Computed values

DFT-r2SCAN gives Sc8OsAg2 [C2/m, No. 12] a ρ of 5.38 g/cm^3, a signed distance to the hull of all other phases (positive above) of -12 meV per atom, a cohesive energy of 4.43 eV per atom and a DOS at EF of 0.29 per eV per atom.
DFT-r2SCAN predicts that MgBe7Cd8Sn16P32 (110) [P-4, No. 81] has a specific surface energy of 0.80 J/m².
DFT-r2SCAN predicts that Sc3Ni2Al4 (010) [Cmcm, No. 63] has a WF of 3.54 eV.
the study of adsorption in HSE06+D4 (starting from r2SCAN's structures) gives WIr2Zn (001) [P4/mmm, No. 123] (slab: large) (remark: on one of two sides that nearly tie) an E_ads of H2O (HSE06+D4) of -0.55 eV and a HSE06+D4 adsorption energy difference (H2O minus NH3) of 0.594 eV.
r2SCAN, against HSE06's band edges predicts that an O self-interstitial (O_i) in bixbyite In2O3 has a donor level below the CBM of 1.60 eV, an acceptor energy level EA measured from the top of the valence band of 2.36 eV and a trap depth of the deepest defect level, relative to the nearest band edge of 1.00 eV.
the study of a defect (r2SCAN+rVV10, against HSE06's band edges) gives a substitutional Co impurity at the Sb site (Co_Sb) in ordered Sb2Se2.625S0.375 [P-1, No. 2] a formation energy of the defect with the Fermi level at mid-gap, under growth conditions that favour it of 1.22 eV.
r2SCAN+U predicts that Mg2MnSbO6 [P1, No. 1] has a compression modulus of 168 GPa.
r2SCAN+rVV10 predicts that tetragonal Zn3P2 has a crystal elongation from the Wulff construction of 1, a flatness of the equilibrium crystal shape of 1.02, an area fraction of the dominant facet family in the Wulff shape of 97 %, a weighted surface energy of the Wulff shape of 0.59 J/m², an energy of formation for a particle 5 nanometres in size of -0.164 eV per atom and an ECS sphericity of 0.86.
the study of adsorption in BEEF-vdW (on RPBE's structures) gives the (100) face of padmaite (BiPdSe) a BEEF-vdW ensemble spread of the O* binding energy of 0.21 eV, a BEEF-vdW ensemble standard deviation of the CO adsorption energy of 0.12 eV and a σ_BEEF-vdW(ΔE_ads(O) − ΔE_ads(CO)) of 0.19 eV.
Measurements on B2O3 (phase not stated) find a mean surface energy of 0.096 J/m² (solid). DFT-r2SCAN gives B2O3-II a flatness of the equilibrium crystal shape of 1.37, an area fraction of the dominant facet family in the Wulff shape of 44 %, a weighted surface energy of the Wulff shape of 0.81 J/m² and an energy of formation for a particle 5 nanometres in size of -2.480 eV per atom.
DFT-r2SCAN predicts that Sr7Mg16CrO24 [Cm, No. 8] has a ρ of 4.09 g/cm^3, a signed distance to the hull of all other phases (positive above) of 117 meV per atom and a cohesive energy of 5.15 eV per atom.
DFT-HSE06 gives BiAl2Se4 [P4/nnc] a calculated min. direct gap of 3.06 eV and a calculated band gap including spin-orbit coupling of 2.13 eV.